We ran PBEsol on AgMnF₄ (space group P4̄3m) and found that its D_calc is 3.788 g/cm3, its mean nearest-neighbour distance is 1.914 Å, its lattice parameter along the a axis is 4.713 Å and its ⟨dNN⟩ (Ag site, 4-fold coordination) is 2.231 Å.
We ran PBE on Zn₂As₂O₇ (zinc pyroarsenate) (space group C2/m) and found that its D_calc is 4.744 g/cm3, its mean nearest-neighbour distance is 1.777 Å, its lattice parameter along the a axis is 6.782 Å, its lattice constant b is 8.603 Å, its lattice constant c is 4.874 Å and its β (conventional cell) is 104.9 degrees.
We ran r2SCAN on YTlS₂ (space group P6₃/mmc) and found that its D_calc is 5.668 g/cm3, its mean nearest-neighbour distance is 2.876 Å, its lattice parameter along the a axis is 4.010 Å, its lattice constant c is 15.04 Å and its ⟨dNN⟩ (Y site, 6-fold coordination) is 2.754 Å.
When wurtzite lithium bromide is calculated with PBEsol, the D_calc is 2.943 g/cm3, the mean nearest-neighbour distance is 2.514 Å, the lattice parameter along the a axis is 4.136 Å, the lattice constant c is 6.615 Å and the shortest distance between lithium and a neighbouring atom is 2.514 Å. When LiBr (NaCl type, Fm-3m) is measured, the density is 3.463 g/cm³.
We ran PBE on CsCl-type TiCu (starting prototype: CsCl) and found that its D_calc is 6.295 g/cm3, its mean nearest-neighbour distance is 2.673 Å, its lattice parameter along the a axis is 3.086 Å and its shortest distance between copper and a neighbouring atom is 2.673 Å. In experiments on TiCu (amorphous), the density is 6.25 g/cm³.
When Mg₄SSeTe₂ (space group Cm) is calculated with PBEsol, the D_calc is 3.377 g/cm3, the mean nearest-neighbour distance is 2.564 Å, the lattice parameter along the a axis is 13.98 Å, the lattice constant b is 8.665 Å, the lattice constant c is 10.26 Å and the β (conventional cell) is 132.8 degrees.
When NbSiC₂ (space group P6₃mc) is calculated with PBEsol, the D_calc is 4.962 g/cm3, the mean nearest-neighbour distance is 1.953 Å, the lattice parameter along the a axis is 3.183 Å, the lattice constant c is 11.06 Å and the ⟨dNN⟩ (Nb site, 4-fold coordination) is 2.071 Å.
When Y₃AlO₆ (space group Cm) is calculated with PBE, the D_calc is 4.832 g/cm3, the mean nearest-neighbour distance is 2.063 Å, the lattice parameter along the a axis is 13.80 Å, the lattice constant b is 3.488 Å, the lattice constant c is 5.983 Å and the β (conventional cell) is 111.6 degrees.